When CaP₃O₉ in C222₁ is calculated with DFT-HSE06, the calculated band gap is 0.89 eV.
When Sr2SiO4 in Fddd is calculated with DFT-HSE06, the calculated band gap is 5.67 eV.
We ran DFT-r2SCAN on Rh8Ir in I4/mmm and found that its calculated band gap is 0.00 eV.
We ran DFT-HSE06 on Zn₆P₅ in R-3c and found that its calculated band gap is 0.00 eV.
We ran DFT-HSE06 on (H₅O₂)₂(SeO₄) in P-42₁c and found that its calculated band gap is 6.50 eV.
We ran DFT-HSE06 on Y8GeTe4S3 in R-3m and found that its calculated band gap is 0.00 eV.
We ran DFT-r2SCAN on NiIrB in F-43m and found that its calculated band gap is 0.00 eV.
We ran DFT-HSE06 on C₆H₆LaNO₈S in P-1 and found that its calculated band gap is 4.11 eV.
When Cu2MnBr4 in I-42m is calculated with DFT-HSE06, the calculated band gap is 2.88 eV.
We ran DFT-HSE06 on Ba₂PaIrS₆ in Fm-3m and found that its calculated band gap is 2.18 eV.
We ran r2SCAN+rVV10 on La₆Sn₂SbSe₃ in C2/m and found that its calculated band gap is 0.00 eV.
We ran DFT-r2SCAN on AgZnIrF₆ in P-31c and found that its calculated band gap is 2.04 eV.
We ran DFT-HSE06 on Na₂SbAsTe₄ in P2/m and found that its calculated band gap is 0.86 eV.
We ran DFT-HSE06 on CsTlBeBr₄ in P2₁/m and found that its calculated band gap is 4.46 eV.
We ran r2SCAN+rVV10 on La₅PtSb₂ in Pbam and found that its calculated band gap is 0.00 eV.
We ran r2SCAN+rVV10 on RbHgI₆ in C2/m and found that its calculated band gap is 0.00 eV.